Task: estimate the BLYP result for monoclinic Cd<sub>2</sub>Li<sub>2</sub>KCsO<sub>4</sub> (Cm).
Answer: CsLiCdO<sub>2</sub>–KLiCdO<sub>2</sub> mixing energy (C2/m endmembers as reference) 9.858 meV per atom